Calculated properties

formula, symmetry, system, method, remark, result
SiBr3I(ads) on hex. MoSi2(10-11) (Si-term.), -, -, optB88-vdW//rev-vdW-DF2, the same calculation in rev-vdW-DF2 missed its lab check on binding energies, harmonic free energy of adsorption at 10 Pa (200 °C) 0.61 eV; harmonic free energy of adsorption at 10 Pa (300 °C) 0.88 eV; harmonic free energy of adsorption at 10 Pa (400 °C) 1.14 eV
4H-SiC, -, "v_C–B_Si, 4H polytype, charge 0, spin 1/2, on the hexagonal site of C and the quasi-cubic site of Si, about Cs symmetry, nucleus: Si with 3 C at 1.88 to 1.93 Å, 3.11 Å from the atom with the most spin, mean of 2 alike", HSE06, -, net spin on the atom (in its Voronoi cell) 0.094 electrons; net s spin on the atom (in its PAW sphere) 0.006 electrons; net p spin on the atom (in its PAW sphere) 0.021 electrons; net d spin on the atom (in its PAW sphere) 0.009 electrons
β-Si3N4, -, "O_N–C_N, charge 0, Cs symmetry, local vibrational mode: the only one, mainly a stretch of Si-C", PBEsol at r2SCAN's lattice, -, harmonic wavenumber 1172 cm-1
CH2CHCH2 adsorbed on Si-terminated CoSi2(111) precovered with 16.1 Si per nm², -, 1.12 nm² cell, rev-vdW-DF2, this method missed its lab check on clean surfaces, formation energy (against CH4(g) and H2(g)) 2.00 eV; change in adsorption energy from the clean surface (positive if weaker) -0.44 eV
"initially bare GaAs(110), after adsorbing 5.9 Cl per nm²", -, 1.35 nm² cell, r2SCAN+rVV10, "a rebuilt layer, which a real surface needn't reach", mean Bader charge (added Cl bonded to 2 Ga) -0.60 e; mean Cl-Ga bond length (added Cl bonded to 2 Ga) 2.374 Å
AuCu3-type YIn3, Pm-3m, "(001) single crystal, in-plane transport perpendicular to [100], fully diffuse surface scattering (p = 0)", r2SCAN + a Boltzmann size-effect model, not checked against measurements; its bulk resistivity comes from a calculation that missed its lab check, thin-film resistivity at 295 K (5 nm thick) 24.0 μΩ cm; thin-film resistivity at 295 K (10 nm thick) 19.0 μΩ cm; thin-film resistivity at 295 K (20 nm thick) 16.1 μΩ cm
gaseous GaMeCl, -, name: chloro(methyl)gallium, ωB97M-V without VV10//ωB97X-D3(BJ), not checked against measurements, mean static electronic polarizability 9.43 Å³
"Cu/RuO2(110) (single adatom, bare surface)", -, -, rev-vdW-DF2, the same calculation in r2SCAN+rVV10 missed its lab check on metal adatoms, adsorption energy from the free atom (negative if bound) -2.326 eV
N(CH3)2 transfer from adsorbed Al(N(CH3)2) to the Al-terminated Al3Ta(110) surface leaving an adsorbed Al atom, -, -, optB88-vdW//rev-vdW-DF2, the same calculation in rev-vdW-DF2 missed its lab check, activation barrier from the adsorbed reactant 0.35 eV
amorphous In-Zn oxide (In:Zn = 1:3), -, "In atom (bonded to 6 O; 2.53 Å from the defect) at interstitial H (charge +1; as a hydroxyl; nearest metals Zn at 2.4 Å, Zn at 2.4 Å, Zn at 2.4 Å, In at 2.5 Å and In at 2.7 Å)", HSE06 on r2SCAN geometries, "such values missed their lab check, which had only other elements; a learned potential made the glass", quadrupole coupling C_Q of ¹¹⁵In -224 MHz
the gas-phase reaction SnH3(iBu) → SnH3 + iBu, -, -, a collision-limit estimate on PBE0-D3(BJ), not checked against measurements, log10 of an upper bound on the high-pressure rate constant in s⁻¹ (200 °C) -10.4; log10 of an upper bound on the high-pressure rate constant in s⁻¹ (300 °C) -5.3; log10 of an upper bound on the high-pressure rate constant in s⁻¹ (400 °C) -1.7
w-Al0.75Sc0.25N with mutually compensating cation and nitrogen vacancies (4.17% and 4.17% of the respective sublattices), -, "unstressed, disorder represented by a single Al34Sc12N46 quasirandom cell", LDA, the same calculation in r2SCAN+rVV10 missed its lab check, electromechanical coupling kt² 29.4 %
BH2OC(CF3)(CHC(CF3)(O)) adsorbed on the Ir (211) facet, -, -, RPBE//rev-vdW-DF2, "the same calculation in rev-vdW-DF2 missed its lab check on binding energies; a bond is so stretched that an adsorbate may be little more than its pieces; some starts fell apart, so it may be short-lived", harmonic free energy of adsorption at 10 Pa (200 °C) 0.20 eV; harmonic free energy of adsorption at 10 Pa (300 °C) 0.49 eV; harmonic free energy of adsorption at 10 Pa (400 °C) 0.77 eV
a (001) superlattice of rutile TiO2 and SnO2, -, "1 and 3 cation planes in turn, stress-free, space group Cmmm, the ideal rutile cell's axes a ≤ b, single domain at 0 K and fixed strain", LDA, the same calculation in r2SCAN+rVV10 missed its lab check; undoped rutile TiO2 comes out much too soft, permittivity between fields of ±1 MV/cm (normal to the layers) 18.6; polarization induced by 1 MV/cm (normal to the layers) 1.56 μC/cm²; energy density stored at 1 MV/cm (normal to the layers) 0.78 J/cm³
reaction cyclo[CH2CHCHCHCHCH]* → C6H6* + H* on Si-terminated tetragonal WSi2(112), -, -, RPBE//rev-vdW-DF2, -, activation barrier from the adsorbed reactant 0.66 eV
"Si–Kr pair (neutral atoms, isolated)", -, "lowest state found, head-on (180° c.m. scattering), c.m. energies", scalar-relativistic LDA, not checked against measurements, distance of closest approach (at 1 eV) 2.077 Å; distance of closest approach (at 3 eV) 1.866 Å; distance of closest approach (at 10 eV) 1.589 Å; distance of closest approach (at 30 eV) 1.321 Å; distance of closest approach (at 100 eV) 1.009 Å; distance of closest approach (at 300 eV) 0.733 Å
SiH3N(C(CH3)(NCH3))(CH3) adsorbed on Si-terminated IrSi(011) (axes b < a < c), -, -, rev-vdW-DF2, "this method missed its lab check on binding energies; some starts fell apart, so it may be short-lived", harmonic free energy of adsorption at 10 Pa (200 °C) -0.27 eV; harmonic free energy of adsorption at 10 Pa (300 °C) 0.02 eV; harmonic free energy of adsorption at 10 Pa (400 °C) 0.31 eV
gaseous Fe(chd)(CO)2, -, "name: dicarbonyl(1,3-cyclohexadiene)iron", ωB97X-D3(BJ), a ground state's spin is unsure, zero-point energy 3.913 eV
gaseous MoF4Cl, -, -, PBE0-D3(BJ), -, dipole moment 0.16 D; HOMO energy -7.96 eV; theoretical HOMO-LUMO gap 3.33 eV; zero-point energy 27.7 kJ/mol; standard entropy at 298 K 368 J/(mol K); harmonic wavenumber of the strongest infrared band 740 cm-1
"wurtzite AlN doped with O (6.25% of anion sites), charge-compensated by cation vacancies (2.08% of cation sites)", -, "(0001) film at -3% biaxial strain, Al47N45O3 cell, single domain", PBEsol, the same calculation in r2SCAN+rVV10 missed its lab check, "piezoelectric constant d33,f of a clamped film (along its normal) 2.50 pm/V"
BN, F-43m, "Sb_B center, q = +1, 1 unpaired spin", PBEsol, "from a small supercell, whose images affect the defect strongly", distance from Sb to N (the 3 nearest N) 1.91 Å; stretching force constant between Sb and N (the 3 nearest N) 26.3 eV/Å²; distance from Sb to N (the 4th nearest N) 1.93 Å; stretching force constant between Sb and N (the 4th nearest N) 28.0 eV/Å²
an isolated pair of neutral Ca and Os atoms, -, "lowest electronic state found, the interaction energy over the bare nuclei's repulsion", scalar-relativistic r2SCAN, "not checked against measurements; lacks spin-orbit coupling, which matters here", screening function (1.6 Å apart) 0.000377; screening function (1.8 Å apart) 2.85e-05; screening function (2 Å apart) -0.000115; screening function (2.2 Å apart) -0.000182
bare Mo(110), -, "reaction Si(OH)(OtBu)3 → Si(OH)(OtBu)2* + OtBu* (Si(OH)(OtBu)3 = tris(tert-butoxy)(hydroxy)silane), 1.12 nm² cell, gas at 10 Pa", transition-state theory on rev-vdW-DF2//r2SCAN+rVV10, this method missed its lab check on sticking probabilities; crowded by its periodic images; with estimated vibrations, log10 of the reverse rate constant in s⁻¹ (250 °C) -1.2; log10 of the reaction probability per collision (250 °C) 0.0
"P42/nmc tetragonal HfO2, Mg on 6.25% of cation sites, compensating O vacancies on 3.12% of O sites", -, "film constrained in plane to the (001) net of the polar phase, biaxially strained by 0%, own lowest-energy orientation, alloy modeled by one Hf30Mg2O62 SQS", r2SCAN+rVV10, "not checked against measurements; the tetragonal cell is distorted, and is tetragonal only on average", shortest edge of the pseudocubic cell 5.024 Å; middle edge of the pseudocubic cell 5.051 Å; longest edge of the pseudocubic cell 5.204 Å
N3≡Ga• dangling bond near the SiO2/GaN polar-face interfaces, -, "0.7 Å into the GaN from interface 1, the Ga face, (0001), of GaN against SiO2, total charge 0, reaction: Ga• + H2O → Ga-OH + H", r2SCAN+rVV10, "one path at one site in one model; the released atom ends up bonded, not free; the end is hardly a minimum; more than one step, with one saddle converged; the end differs between HSE06 and r2SCAN; not checked against measurements", reverse barrier 0.03 eV
H interstitial in amorphous In-Ga-Zn-O (In:Ga:Zn = 2:3:1), -, "H sitting 1.56 Å from the Ga it is bonded to, first O neighbour of H at 2.25 Å, defect in the -1 charge state", r2SCAN, a learned potential made the glass; this method's wavenumbers just missed their lab check, highest harmonic wavenumber of H 1957 cm-1; Bader charge of H -0.43 e
interstitial F in amorphous In-Ga oxide (In:Ga = 1:1), -, "at a site where it rests at charge -1 as a fluoride ion, with F bonded to Ga at 1.99 Å, In at 2.11 Å, Fermi level at the conduction band minimum, against ½F2", DD-PBE0, a learned potential made the glass; not checked against measurements; one site in one model, formation energy (charge -1) -3.40 eV
gaseous Si(OEt)2⁻, -, "doublet, anion of: diethoxosilicon", ωB97X-D3(BJ), more diffuse functions might bind the anion more; the ion is at best metastable, zero-point energy 3.820 eV
gaseous Rh(OMe), -, name: methoxorhodium, PBE0-D3(BJ)//ωB97X-D3(BJ), "not checked against measurements; a ground state's spin is unsure; not a one-electron transition, so may not be a spectrum's first strong band", anion vertical detachment energy 1.10 eV
gaseous SnH3, -, name: tin trihydride, ωB97M-V//ωB97X-D3(BJ), -, Sn 5p share of the extra electron's orbital in the relaxed anion 67 %; Sn 5s share of the extra electron's orbital in the relaxed anion 20 %; H 1s share of the extra electron's orbital in the relaxed anion 13 %; root-mean-square radius of the extra electron's orbital in the relaxed anion 1.9 Å
a 2-atom Mn cluster on Ru(0001), -, "lowest form found, unreacted with the surface", PBEsol, the same calculation in r2SCAN+rVV10 missed its lab check, binding energy per atom against isolated adatoms (positive if bound) 0.05 eV; energy to detach one atom as an isolated adatom 0.09 eV; binding energy per atom against free atoms (positive if bound) 4.03 eV
fluorine incorporated in place of oxygen in an amorphous Ga-Zn-O network (Ga-to-Zn ratio of 2 to 1), -, "at an O site with original Ga–O bond lengths of 1.84, 1.86 and 1.89 Å, EF at the CBM, referenced to ½F2 and ½O2", r2SCAN, a learned potential made the glass; not checked against measurements; one site in one model, formation energy (charge +1) 0.41 eV